Calculated properties

4H-SiC (P63mc), Al on Si's site next to B on C's site, 4H polytype, charge +1, spin 1/2, on the hexagonal site of Si and the quasi-cubic site of C, about Cs symmetry, nucleus: C with 4 Si at 1.87 to 1.90 Å, 3.13 Å from the atom with the most spin, mean of 2 alike; HSE06 (remark: this charge is never the stable one; probably depends on the cell's size); carbon-13 contact hyperfine coupling: 5.36 MHz; dipolar part of the ¹³C hyperfine interaction, (A∥ − A_iso)/2: 7.32 MHz; local spin population from Voronoi analysis: 0.065 electrons; net s-electron spin within the atom's projector augmented-wave sphere: 0.002 electrons; PAW-sphere p spin population of the atom: 0.040 electrons
C (Fd-3m), Be on C's site next to interstitial C, charge -1, spin 1/2, about C1 symmetry, nucleus: C with 3 C at 1.25 to 1.45 Å and 1 Be at 1.82 Å, part of the defect, 1.25 Å from the atom with the most spin; PBEsol on HSE06 geometries (remark: this charge is never the stable one); carbon-13 contact hyperfine coupling: -14.8 MHz; dipolar part of the ¹³C hyperfine interaction, (A∥ − A_iso)/2: -4.87 MHz; local spin population from Voronoi analysis: -0.008 electrons